DFT results

* Mo interstitial in a-La2Si2O7, q = +2, EF = Eg/2 above the VBM, average of the lowest-energy sites of all cells: PBEsol on r2SCAN geometries (remark: not checked against measurements; a learned potential made the glass) E_sol vs. bulk Mo 2.10 eV, formation energy with μ_Mo set to the energy of an isolated Mo atom -5.01 eV
* niobium subnitride (Nb2N) (space group P-31m, no. 162), substitutional Os on the Nb site (Os_{Nb}): PBEsol on r2SCAN geometries (remark: not checked against measurements) defect formation energy of dissolved Os, chemical potentials fixed by bulk Os and bulk Nb 2.64 eV
* tantalum(IV) carbide (TaC) (space group Fm-3m, no. 225), substitutional Cd on the Ta site (Cd_{Ta}), chemical-potential range limited by precipitation of the pure elements or by vacancies forming spontaneously, without other compounds as competing phases: r2SCAN meta-GGA (remark: not checked against measurements) solution energy of Cd under Ta-rich conditions, relative to bulk Cd 4.27 eV, solution energy of Cd under C-rich conditions, relative to bulk Cd 3.64 eV
* Ti2AlC (space group P63/mmc, no. 194), one N atom captured by the Al monovacancy, N neighboring 2 Al and 2 Ti, vacancy creation included, reference states: N2(g) for added N, elemental aluminum for removed Al: PBEsol on rescaled r2SCAN geometries (remark: not checked against measurements) energy of solution ΔE_sol (ZPE not included) 1.49 eV, ZPE-corrected solution energy (ZPE from r2SCAN) 1.49 eV
* Ni3Si (space group Pm-3m), Mg on Si's site, rich limits set by the pure elements or spontaneous vacancies, ignoring other compounds: optB86b-vdW on r2SCAN geometries (remark: not checked against measurements) solution energy of Mg under Ni-rich conditions, relative to bulk Mg -0.28 eV, solution energy of Mg under Si-rich conditions, relative to bulk Mg 1.53 eV
* an extra Be atom in organosilicate glass (SiCOH) with CH2 as a quarter of its bridges, charge 0, mean over cells' lowest sites: r2SCAN+rVV10 on r2SCAN geometries (remark: not checked against measurements; the glass is a bond-switching model) E_sol vs. bulk Be 0.75 eV, formation energy with μ_Be set to the energy of an isolated Be atom -3.13 eV
* Ti2CN (space group I41/amd, no. 141), substitutional Fe on the C site (Fe_{C}), ordered phase of the alloy: PBEsol on r2SCAN geometries (remark: not checked against measurements) defect formation energy of dissolved Fe, carbon chemical potential from diamond, Fe from its bulk 4.93 eV
* an extra Rh atom in amorphous Hf2Si2O5N2, charge 0, mean over cells' lowest sites: HSE06 on r2SCAN geometries (remark: not checked against measurements; a learned potential made the glass) formation energy with μ_Rh set to the energy of an isolated Rh atom -2.62 eV
* TiSi2 (space group Fddd), interstitial Os: RPBE on r2SCAN geometries (remark: not checked against measurements) Os defect formation energy (reference: elemental bulk Os) 2.71 eV
* ditantalum carbide (Ta2C) (space group P-3m1, no. 164), Na in an interstitial position (Na_{i}): r2SCAN meta-GGA (remark: not checked against measurements) Na defect formation energy (reference: elemental bulk Na) 8.52 eV
* NbAl3 (space group I4/mmm), Zr on Al's site, the lowest of the inequivalent sites: r2SCAN meta-GGA (remark: not checked against measurements) defect formation energy of dissolved Zr, chemical potentials fixed by bulk Zr and bulk Al 0.97 eV
* TiAlN2 (space group I41/amd, no. 141), substitutional vanadium on the Al site, ordered phase of the alloy: r2SCAN meta-GGA (remark: not checked against measurements) defect formation energy of dissolved V, chemical potentials fixed by bulk V and bulk Al -0.55 eV
* Au interstitial in a-Al2O3, charge state 0, averaged over the lowest-energy site in each cell: HSE06 on r2SCAN geometries (remark: not checked against measurements; a learned potential made the glass) formation energy with μ_Au set to the energy of an isolated Au atom 0.23 eV
* Ti2AlN (space group P63/mmc, no. 194), substitutional Ca on the Ti site (Ca_{Ti}): optB86b-vdW on r2SCAN geometries (remark: not checked against measurements) defect formation energy of dissolved Ca, chemical potentials fixed by bulk Ca and bulk Ti 2.43 eV
* nickel disilicide (NiSi2) (space group Fm-3m, no. 225), substitutional Cr on the Si site (Cr_{Si}), chemical-potential range limited by precipitation of the pure elements or by vacancies forming spontaneously, without other compounds as competing phases: r2SCAN meta-GGA (remark: not checked against measurements) solution energy of Cr under Ni-rich conditions, relative to bulk Cr -0.31 eV, solution energy of Cr under Si-rich conditions, relative to bulk Cr -0.14 eV
* Ni2Al3 (space group P-3m1, no. 164), substitutional Zn on the Al site (Zn_{Al}), most favorable crystallographically distinct site: r2SCAN meta-GGA (remark: not checked against measurements) defect formation energy of dissolved Zn, chemical potentials fixed by bulk Zn and bulk Al 0.84 eV
* molybdenum monophosphide (MoP) (space group P-6m2, no. 187), substitutional Na on the Mo site (Na_{Mo}): RPBE on r2SCAN geometries (remark: not checked against measurements) defect formation energy of dissolved Na, chemical potentials fixed by bulk Na and bulk Mo 2.63 eV
* Au interstitial in a-Ni55W45, starting positions at the largest voids, after relaxation, mean over sites: RPBE on r2SCAN geometries (remark: not checked against measurements; a learned potential made the glass) E_sol vs. bulk Au 0.88 eV
* columbium carbide (NbC) (space group Fm-3m, no. 225), substitutional Ge on the Nb site (Ge_{Nb}), chemical-potential range limited by precipitation of the pure elements or by vacancies forming spontaneously, without other compounds as competing phases: optB86b-vdW on r2SCAN geometries (remark: not checked against measurements) solution energy of Ge under Nb-rich conditions, relative to bulk Ge 3.34 eV, solution energy of Ge under C-rich conditions, relative to bulk Ge 3.21 eV
* ZrB2 (space group P6/mmm), interstitial Li: PBEsol on r2SCAN geometries (remark: not checked against measurements; may not be converged with the cell's size) Li defect formation energy (reference: elemental bulk Li) 5.81 eV
* ScAl (space group Pm-3m, no. 221), B in an interstitial position (B_{i}), lowest-energy site, B coordinated by 2 Al and 4 Sc, referenced to α-rhombohedral B: RPBE on rescaled r2SCAN geometries (remark: not checked against measurements) energy of solution ΔE_sol (ZPE not included) 0.87 eV
* W interstitial in a-HfO2, q = +5, EF = Eg/2 above the VBM, average of the lowest-energy sites of all cells: HSE06 on r2SCAN geometries (remark: not checked against measurements; a learned potential made the glass) formation energy with μ_W set to the energy of an isolated W atom -7.12 eV
* an extra Rh atom in amorphous Na2Si2O5, charge 0, mean over cells' lowest sites: r2SCAN+rVV10 on r2SCAN geometries (remark: not checked against measurements; a learned potential made the glass) E_sol vs. bulk Rh 3.12 eV, formation energy with μ_Rh set to the energy of an isolated Rh atom -2.66 eV
* Mo3Si (space group Pm-3n), interstitial He, most stable site, He next to 3 Mo and 2 Si, He taken from He gas: r2SCAN meta-GGA (remark: not checked against measurements) energy of solution ΔE_sol (ZPE not included) 5.62 eV, solution energy E_sol including zero-point energy 5.71 eV